Simulation summary

compound & symmetry & theory & ΔH_mix relative to NaScAg2As2 (P-62m) and NaScAg2P2 (P-62m) [meV atom⁻¹] \\
\hline
Na3Sc3Ag6As4P2 & P321 & GGA-PBE & -2.430 \\